DFT results

Formula; Space group; Case; Theory; Shortest Cl–B bond length, q = +2 [Å]; Chlorine displacement from the lattice site in the +2 charge state [Å]; Shortest Cl–B bond length, q = +1 [Å]; Chlorine displacement from the lattice site in the +1 charge state [Å]; Shortest Cl–B bond length, q = 0 [Å]; Chlorine displacement from the lattice site in the 0 charge state [Å]
BN; F-43m; Cl on N's site; r2SCAN; 1.85; 0.01; 1.82; 0.01; 1.83; 0.04